- Zn5Ga16Sn3SbAs23 (#1): r2SCAN meta-GGA bulk modulus B 66 GPa
- double perovskite Ba2YSbO6 (Fm-3m): r2SCAN meta-GGA bulk modulus B 144 GPa
- ZnGa2GeP4 (#121): r2SCAN meta-GGA bulk modulus B 86 GPa
- BaAs2 (P21/c): r2SCAN+rVV10 bulk modulus B 37 GPa
- Ba7Ta6O21 (#166): r2SCAN+rVV10 bulk modulus B 148 GPa
- Cs2CuTaSe4 (#1): r2SCAN+rVV10 bulk modulus B 15 GPa
- Na3Al14Ge2 (I4/mmm): r2SCAN+rVV10 bulk modulus B 48 GPa
- Ti15TeO32 (#8): r2SCAN meta-GGA bulk modulus B 182 GPa
- RbIrGe (P4/nmm): r2SCAN meta-GGA bulk modulus B 12 GPa
- Mg5Ag (P-6m2): r2SCAN meta-GGA bulk modulus B 45 GPa
- Zr3Co4Ge4 (#71): r2SCAN meta-GGA bulk modulus B 155 GPa
- Bi24Cu7MnO48 (#5): r2SCAN+U bulk modulus B 41 GPa